When the (321) Th₅AgIn₂ surface (space group No. 140) is calculated with r2SCAN, the workfunction is 3.47 eV.

We ran r2SCAN on AgZr₃Te₆ (space group No. 162) and found that its volumetric mass density is 6.35 g/cc, its formation energy with respect to competing phases is 34 meV/atom, its atomization energy per atom is 4.27 eV atom⁻¹ and its electronic density of states at the Fermi level N(E_F) is 0.38 per eV per atom.